* substitutional Mg at the Rh site of the Σ5 (310)[001] symmetric tilt grain boundary in CsCl-type RhAl, solute on the Rh site 1.3 Å away from the interface plane, boundary area of 0.84 nm² per solute atom: DFT-r2SCAN (remark: not checked against measurements) E_seg relative to a substitutional site in bulk RhAl (negative if bound) -1.66 eV